## Pt3S2Te2Se2, free-standing 2D crystal, -1% biaxial strain in its plane
PBE0@PBE results
theoretical band gap: 1.7 eV